Simulation summary

| crystal | case | theory | Wiberg bond order (WBO) of the molybdenum–oxygen bond to the leaving group | IAO net charge q(Mo) of the central atom [e] | IAO-derived partial atomic charge on the O being displaced [e] |
|---|---|---|---|---|---|
| second intermediate in the cleavage of the Mo–O bond of the MoO₃ cluster model MoO₂(OH)-OMoO₂OH by HF₂⁻ in aqueous solution | 1 further explicit water, etchant at 1 mol/L, a path on which the metal first binds the new group; at this point: with the bond whole and a new group other than water on the metal | ωB97M-V/SMD//B3LYP-D4 | 0.56 | 1.95 | -0.80 |